According to HSE06 hybrid DFT, the point defect Ti_Bi in rhombohedral GeBi2Se4 (R-3m) (1 in 8) (remark: doubtful) has a calculated largest spacing between adjacent energy levels near the Fermi level of 0.676 eV.

At the r2SCAN meta-GGA level, orthorhombic Zn2CuAu (Pmmn) shows a length of lattice vector a of 4.408 angstrom, a b lattice parameter of 5.581 angstrom, a lattice constant c of 4.583 angstrom, a mass per unit volume of 11.53 g/cm3, a mean nearest-neighbour distance of 2.665 angstrom and a shortest interatomic contact of 2.665 angstrom.

According to r²SCAN+D3(BJ)-ATM, the point defect Pd_Lu in M-type lutetium tantalate (1 in 4) has a substitution energy of 10.86 eV.

According to HSE06 hybrid DFT, BaPt3As (C2/c) has a mean density of states in a window of roughly ±0.4 eV centred on EF of 0.320 states/eV per atom.

At the r2SCAN meta-GGA level, the point defect Se_P (4-fold site) in orthorhombic GaPt7Ca2P3 (F222) (1 in 12) shows a substitution energy of 0.69 eV.

According to DFT (PBEsol), Be2GeSiAs3P (P1) has an incompressibility of 83 GPa.

According to HSE06 hybrid DFT, the point defect Ge_Al in tetragonal Al2Sc6CN (I4/mmm) (1 in 6) (remark: doubtful: it includes the strain energy of another functional's geometry) has a substitution energy of -0.54 eV.

According to r²SCAN+rVV10, a nanosheet of monoclinic ordered MoS0.5Te1.5 (C2/m) (3 layers) has a mean nearest-neighbour distance of 2.562 angstrom, a distance between the outermost atomic planes of 17.78 angstrom and a mean interlayer d-spacing of 7.024 angstrom.

At the r2SCAN meta-GGA level, the point defect Zr_Al (6-fold site) in δ-Al3Pd2 (P-3m1) (5.56% Zr) shows a length of lattice vector a of 4.259 angstrom, a lattice constant c of 5.179 angstrom, a mean dopant–neighbour distance over the 6 closest atoms of 2.655 angstrom and a relative variation of the volume per atom of 2.337 %.

At the r2SCAN meta-GGA level, Al4Ga2AsP5 (P1) shows an orientationally averaged effective hole mass (harmonic average) of 0.387 m_0, a median photon energy of the optical transitions of 5.090 eV and an enthalpy of mixing ΔH_mix from the R3 end members Ga6AsP5 and Al6AsP5 of 3.639 meV per atom.

According to HSE06 hybrid DFT, the (10-10) surface of trigonal Pb2MgSe3 (P-3m1) (3.6 Å film) has an ionization energy of 5.09 eV.

According to TM, the (11-20) surface of rhombohedral LaBaNO (R3m) (7.5 Å film) has an ionization energy of 2.23 eV.